Calculated properties

rhombohedral BBa₄H₂N₃ [R3̄m, rhombohedral] by DFT-HSE06 → calculated band gap 2.2 eV
tetragonal CoGa₅Y [P4/mmm, tetragonal] by DFT-r2SCAN → share of sunlight that a flat surface absorbs 41 %, plasmonic quality −ε1/ε2 at 250 nm 0.55, reflectance at 250 nm 54 %, transmittance of daylight through a film 10 nm thick 15 %, contrast of the reflectance between polarisations at 250 nm 3 points, ratio of the second-greatest to the greatest of the three principal plasma energies 1